Q: What does r2SCAN give for NaBiS2 (space group I41/amd) (remark: doubtful: it includes the strain energy of another functional's geometry)?
A: The energy of formation is -0.87 eV per atom.

Q: What does r2SCAN give for Hf1 Si1 (space group Pm3̄m) (remark: doubtful: it includes the strain energy of another functional's geometry)?
A: The energy of formation is -0.19 eV per atom.
As measured, Hf1 Si1 (Pnma) has a formation enthalpy of -34 kcal/mol, or -0.737 eV/atom (298 K, listed as formation energy).

Task: estimate the PBE result for Hf2 N3 Ti1 (space group I4/mmm).
Answer: energy of formation -1.74 eV per atom

Task: estimate the PBEsol result for ordered CdS₀.₅Se₀.₃₇₅Te₀.₁₂₅ (space group P3m1) (remark: doubtful: it includes the strain energy of another functional's geometry).
Answer: energy of formation -0.55 eV per atom

Task: estimate the PBE result for Ba2 S6 Ti1 V1 (space group P3̄m1) (remark: doubtful: it includes the strain energy of another functional's geometry).
Answer: energy of formation -1.50 eV per atom

Q: What does PBE give for Fe1 Mn1 O6 Y2 (space group Fm3̄m)?
A: The energy of formation is -2.32 eV per atom.

Task: estimate the SevenNet-0 (machine-learned potential) result for Ge3 O8 Ti1 (space group Cmmm) (remark: doubtful: it relaxed to a cell whose proportions differ from the given one's by over 8%).
Answer: energy of formation -1.51 eV per atom

Task: estimate the PBE result for Hg2STe (space group P3m1).
Answer: energy of formation -0.17 eV per atom

Task: estimate the PBE+SOC result for ordered Al₀.₂₅Ga₀.₇₅P₀.₂₅As₀.₇₅ (space group Pm) (remark: doubtful: it includes the strain energy of another functional's geometry).
Answer: energy of formation -0.40 eV per atom

Task: estimate the PBE result for ordered AlTa₀.₅Nb₀.₅O₄ (space group Immm).
Answer: energy of formation -2.82 eV per atom

Task: estimate the PBE result for Ag2Pb (space group Fm-3m).
Answer: energy of formation 0.29 eV per atom

Task: estimate the MS2 result for Ge1 Mn1 Ni1 Sn1 (space group F4̄3m) (remark: doubtful: it includes the strain energy of another functional's geometry).
Answer: energy of formation 0.21 eV per atom